{"compound": "orthorhombic RhSi", "method": "PBEsol", "energy of formation [eV per atom]": -0.89, "observed": "RhSi (P213): formation enthalpy -122.17 kJ/mol"}
{"compound": "In2HgSiTe4", "space_group": "I-42m, tetragonal", "method": "r2SCAN+rVV10", "net moment [μB per atom]": 0.00}
{"compound": "ScHgSI", "space_group": "Pmmn, orthorhombic", "method": "r2SCAN+D4", "energy of formation [eV per atom]": -1.38}
{"compound": "ScZnAgSe3", "space_group": "R3m, rhombohedral", "method": "HSE06", "theoretical least direct gap [eV]": 1.86}
{"compound": "CaZn2Si2", "space_group": "I4/mmm", "method": "r2SCAN", "net moment [μB per atom]": 0.00}
{"compound": "Hg3(BO3)2", "space_group": "R-3c", "method": "r2SCAN", "electronic permittivity by r2SCAN": 4.04}
{"compound": "Sn2CuHo2Sb2", "space_group": "Amm2, orthorhombic", "system": "spin-restricted", "method": "r2SCAN+rVV10", "density [g/cm³]": 8.46, "states at Fermi level [per eV per atom]": 0.307}
{"compound": "perovskite CoPrO3", "space_group": "Pnma, orthorhombic", "system": "spin-restricted", "method": "r2SCAN", "density [g/cm³]": 7.56, "observed": "CoPrO3 (perovskite, Pnma): density 7.575 g/cm³ (from unit-cell volume)"}
{"compound": "BeB2Se4", "space_group": "I-4, tetragonal", "method": "r2SCAN", "remark": "without LO-TO splitting", "top optical phonon [cm⁻¹]": 640}
{"compound": "ZnC2H5Cl", "space_group": "Pmn2_1, orthorhombic", "method": "r2SCAN+rVV10", "net moment [μB per atom]": 0.00}
{"compound": "IrLi4Ge", "space_group": "Immm, orthorhombic", "method": "phonons alone in r2SCAN, at 300 K", "mean free path of electrons at 300 K in r2SCAN [nm]": 10.6}
{"compound": "Mg3Sr2Li", "space_group": "P6_3/mmc, hexagonal", "method": "r2SCAN", "net moment [μB per atom]": 0.00}
{"compound": "B2 ScRu", "space_group": "Pm-3m", "method": "r2SCAN, for the best-conducting or the mean polarisation", "energy of the lowest plasmon for the best-conducting or the mean polarisation [eV]": 11.07}
{"compound": "NaCs2Sb", "space_group": "P6_3/mmc, hexagonal", "system": "gap: own, wavelength: 589, thickness: 500", "method": "r2SCAN with independent particles and r2SCAN's gap, where absorption reaches 1 per μm", "photon energy at which absorption reaches 1 per μm [eV]": 1.12}
{"compound": "PbN3Cl", "space_group": "P2_1/m, monoclinic", "method": "r2SCAN+rVV10", "lowest optical vibration [cm⁻¹]": 35, "highest vibration at Γ, with the longitudinal shift [cm⁻¹]": 2186, "total width of the hyperbolic ranges [cm⁻¹]": 179, "lowest polar vibration [cm⁻¹]": 65}
{"compound": "TlAg2Ra", "space_group": "Pmma, orthorhombic", "method": "linear response in PBEsol", "electron-phonon coupling λ": 0.50}
{"compound": "In2Ti6H", "space_group": "P-3m1, trigonal", "method": "r2SCAN", "resistivity at 300 K of a square wire 8 nm wide in r2SCAN [μΩ cm]": 138.8}
{"compound": "ThPo", "space_group": "Pm-3m", "method": "PBEsol", "phonon-limited resistivity at 300 K along the best direction [μΩ cm]": 8.74, "ratio of the highest to the lowest resistivity by direction": 1.00, "phonon-limited resistivity at 77 K by Ziman's formula [μΩ cm]": 1.79, "rise of the phonon-limited resistivity with temperature at 300 K [% per K]": 0.34, "Drude lifetime of the electrons at 300 K [fs]": 34.6, "plasma energy in PBEsol [eV]": 4.02}
{"compound": "AlBeRe3Si4", "space_group": "Imm2, orthorhombic", "method": "r2SCAN", "energy of formation [eV per atom]": -0.43}
{"compound": "SrRb2GeO4", "space_group": "P2_1/m, monoclinic", "method": "HSE06", "theoretical least direct gap [eV]": 4.80}
{"compound": "K2ZnTe2", "space_group": "Ibam", "system": "temperature: 300, mass of: Te, mass: 16.0", "method": "Boltzmann equation in r2SCAN, with Te's mass set to 16", "mean lattice thermal conductivity at 300 K by the Boltzmann equation in r2SCAN, with one element's mass changed [W/(m K)]": 1.62, "lattice thermal conductivity in its best direction at 300 K by the Boltzmann equation in r2SCAN, with one element's mass changed [W/(m K)]": 2.24, "lattice thermal conductivity in its worst direction at 300 K by the Boltzmann equation in r2SCAN, with one element's mass changed [W/(m K)]": 1.16, "ratio of the best direction's lattice thermal conductivity to the worst's at 300 K by the Boltzmann equation in r2SCAN, with one element's mass changed": 1.93, "mean lattice thermal conductivity with one isotope of each element at 300 K by the Boltzmann equation in r2SCAN, with one element's mass changed [W/(m K)]": 1.63, "mean width of the phonons, as a share of their frequency, at 300 K by the Boltzmann equation in r2SCAN, with one element's mass changed [%]": 4.4}
{"compound": "γ′-GaSe", "method": "optB88-vdW", "energy of formation [eV per atom]": -0.58, "observed": "GaSe (phase not stated): formation enthalpy -146.4 kJ/mol (298 K)"}
{"compound": "Ca2AsI", "space_group": "R-3m, rhombohedral", "method": "HSE06+D3", "theoretical band gap [eV]": 2.06}
{"compound": "NaAlS2O8", "space_group": "P-4, tetragonal", "method": "r2SCAN, of the electrons alone, at long wavelengths", "refractive index": 1.458, "birefringence": 0.004}
{"compound": "RuAs2O6", "space_group": "P-31m, trigonal", "method": "DD-r2SCANH with spin-orbit coupling", "excess of the least direct gap over the band gap by DD-r2SCANH [eV]": 0.00}
{"compound": "Sn3SrF8", "space_group": "P4mm, tetragonal", "method": "r2SCAN+rVV10", "energy of formation [eV per atom]": -2.87}
{"compound": "SnCdLi2As", "space_group": "P4/nmm, tetragonal", "method": "a learned potential, on a structure that the potential relaxed and DFT didn't", "volume by a learned potential, on a structure that it relaxed and DFT didn't [Å³ per atom]": 20.63, "formation energy by a learned potential, on a structure that it relaxed and DFT didn't [eV per atom]": -0.397, "energy above rivals by a learned potential, on a structure that it relaxed and DFT didn't [meV per atom]": 102}
{"compound": "Sr2MgWO6", "space_group": "Fm-3m", "method": "the Bethe-Salpeter equation (on r2SCAN's bands)", "binding energy of the lowest singlet exciton by the Bethe-Salpeter equation [eV]": 1.196, "height of the first bright exciton above the lowest singlet [meV]": 712, "total oscillator strength of the first bright exciton [per nm³]": 2.69, "height of the lowest singlet exciton above the lowest triplet [meV]": 326.3}
{"compound": "NbWO5(OH)", "space_group": "P1", "method": "r2SCAN", "volume [Å³ per atom]": 12.6}
{"compound": "CaBiI", "space_group": "P21/m", "method": "r2SCAN+rVV10", "density [g/cm³]": 6.41, "cohesive energy [eV/atom]": 3.27, "states at Fermi level [per eV per atom]": 0.084}
{"compound": "Au2NaKH6", "space_group": "P4/nmm, tetragonal", "method": "an independent-particle absorption spectrum (r2SCAN, shifted to HSE06's gap)", "remark": "by direct transitions alone, 0.05 eV above the indirect gap", "photon energy at which absorption reaches 1 per μm [eV]": 1.61}
{"compound": "Cu3Na3P2", "space_group": "R-3m, rhombohedral", "method": "r2SCAN+rVV10", "energy of formation [eV per atom]": -0.38}